DFT results

HISS predicts that an O3≡Si• dangling bond near the SiO2/Si0.75Ge0.25(001) interface, with the Si0.75Ge0.25 pseudomorphically strained to Si (3.6 Å into the amorphous SiO2 from interface 2, total charge 0, reaction: Si• + H2 → Si-H + H) (remark: one path at one site in one model; the products have a lower arrangement; the same calculation in HSE06 missed its lab check) has a final-state energy relative to the isolated neutral dangling bond and gas-phase H2 of 0.24 eV.
r²SCAN+rVV10 predicts that an Si2=N• dangling bond near the Si3N4/polar Al0.25Ga0.75N interfaces (2.4 Å into the amorphous Si3N4 from interface 2, the N face, (000-1), of Al0.25Ga0.75N against Si3N4, total charge 0, reaction: N• + H2 → N-H + H) (remark: one path at one site in one model; an end point may not be fully relaxed; the end differs between HSE06 and r2SCAN; not checked against measurements) has a final-state energy relative to the isolated neutral dangling bond and gas-phase H2 of 0.31 eV.
r2SCAN gives a •Si≡O_3 centre near the Si(001)/SiO2 interface (model 4) (3.3 Å into the amorphous SiO2 from interface 1, total charge 0, reaction: Si• + H2 → Si-H + H) (remark: one path at one site in one model; the products have a lower arrangement; the same calculation in HSE06 missed its lab check) a final-state energy relative to the isolated neutral dangling bond and gas-phase H2 of 0.38 eV.
HSE06 gives a C dangling bond (backed by three Si) near the interface of Al2O3 on 4H-SiC(0001) (0.9 Å into the 4H-SiC from interface 2, the C face, (000-1), of 4H-SiC against Al2O3, total charge 0, reaction: C• + H2 → C-H + H) (remark: one path at one site in one model; the released atom ends up bonded, not free; the products have a lower arrangement; this method missed its lab check) a final-state energy relative to the isolated neutral dangling bond and gas-phase H2 of 0.59 eV.
r²SCAN+rVV10 predicts that a Si dangling bond (backed by three Si) near the interface of HfSiO4 on Si(001) (0.6 Å into the Si from interface 1, the upper (001) face of Si against HfSiO4, total charge 0, reaction: Si• + H2 → Si-H + H) (remark: one path at one site in one model; the released atom ends up bonded, not free; the products have a lower arrangement; the same calculation in HSE06 missed its lab check) has a final-state energy relative to the isolated neutral dangling bond and gas-phase H2 of 0.95 eV.
r2SCAN predicts that the •Si≡C3 defect near the SiO2/4H-SiC(1-100) interface (0.3 Å into the 4H-SiC from interface 2, total charge 0, reaction: Si• + H2 → Si-H + H) (remark: one path at one site in one model; the end was held apart, and is no minimum; the same calculation in HSE06 missed its lab check) has a final-state energy relative to the isolated neutral dangling bond and gas-phase H2 of 0.87 eV.
r2SCAN predicts that a threefold-coordinated Ga atom with one dangling bond and three N neighbours, near the interface between Si3N4 and GaN(1-100) (0.7 Å into the GaN from interface 1, total charge 0, reaction: Ga• + H2 → Ga-H + H) (remark: one path at one site in one model; the end was held apart, and is no minimum; not checked against measurements) has a final-state energy relative to the isolated neutral dangling bond and gas-phase H2 of 1.65 eV.
LC-ωPBE gives a silicon dangling bond back-bonded to one silicon and two germanium atoms near the interface of HfO2/SiO2 on Si0.75Ge0.25(001) biaxially strained to match silicon (0.6 Å into the Si0.75Ge0.25 from interface 4, the lower (001) face of Si0.75Ge0.25 against SiO2, total charge 0, reaction: Si• + H2 → Si-H + H) (remark: one path at one site in one model; the released atom ends up bonded, not free; an end point may not be fully relaxed; the path dips below its end; the same calculation in HSE06 missed its lab check) a final-state energy relative to the isolated neutral dangling bond and gas-phase H2 of 1.02 eV.